Computed values

BiSb3S6 (P21/m), (10-1) surface, ending in Sb over S and S, from the bulk band edges | HSE06 | ionization potential: 5.26 eV
gallium monophosphide (GaP), diffusion of interstitial Au, +1 charge state | r2SCAN | migration barrier (in all three dimensions): 0.51 eV
cubic dysprosium sesquioxide, $\mathrm{S_{O}}$ center | HSE06 (remark: further charges may be stable; 4f levels left out) | transition level above valence band (+4/+2): 1.05 eV | transition level below conduction band (+4/+2): 4.44 eV | transition level above valence band (+2/0): 1.73 eV | transition level below conduction band (+2/0): 3.76 eV | transition level above valence band (0/-1): 5.20 eV | transition level below conduction band (0/-1): 0.28 eV
Nb$_3$SeI$_7$ (P3m1, no. 156) | r2SCAN+rVV10 | energy above hull: 0.0 meV/atom | cohesive energy: 3.76 eV/atom | density: 6.03 g/cm³ | formation energy with spin-orbit coupling: -0.728 eV/atom